DFT results

[r2SCAN meta-GGA] TaCoB (P-62m, no. 189), (21-31) surface plane: surface formation energy = 3.39 J m-2
[r2SCAN meta-GGA] Hf3TaFe8 (P3m1, no. 156), (11-21) surface plane: surface formation energy = 2.76 J m-2
[r2SCAN meta-GGA] MnRu2Ga2Ge (P4mm, no. 99), (102) surface plane: surface formation energy = 1.45 J m-2
[r2SCAN meta-GGA] V4MnFe3 (P-4m2, no. 115), (110) surface plane: surface formation energy = 2.59 J m-2
[r2SCAN meta-GGA] pyrochlore thulium pyrogermanate, (110) surface plane: surface formation energy = 1.45 J m-2
[DFT (PBEsol)] ZrNb2Fe4Si (R3m, no. 160), (02-21) surface plane: surface formation energy = 2.67 J m-2
[r2SCAN meta-GGA] ErFe4Si2 (Pnnm, no. 58), (121) surface plane: surface formation energy = 2.03 J m-2
[r2SCAN meta-GGA] SrZrO3 (SZO) (R-3c, no. 167), (01-15) surface plane (remark: perhaps lowered by a distortion): surface formation energy = 1.37 J m-2
[r2SCAN meta-GGA] LaRh2Ga2 (P4/nmm, no. 129), (113) surface plane: surface formation energy = 1.37 J m-2
[r²SCAN+rVV10] In2Ge2Te (I41/amd), (114) surface: surface formation energy = 0.67 J m-2
[r2SCAN meta-GGA] CaB2O4 (calcium metaborate) (P63, no. 173), (20-21) surface plane: surface formation energy = 1.15 J m-2
[r2SCAN meta-GGA] Nb3Mn3ZnGeSi (P-6, no. 174), (20-21) surface plane: surface formation energy = 2.06 J m-2
[r2SCAN meta-GGA] TmFePd6 (Fm-3m), (111) surface: surface formation energy = 1.52 J m-2
[r2SCAN meta-GGA] Nb10V14GaSn7H2 (Pmmm), (100) surface: surface formation energy = 1.96 J m-2
[r²SCAN+rVV10] hauerite (manganese disulfide), (110) surface plane (remark: may be polar): surface formation energy = 0.79 J m-2
[r2SCAN meta-GGA] Li3HTeO5 (P-1, no. 2), (100) surface plane: surface formation energy = 0.44 J m-2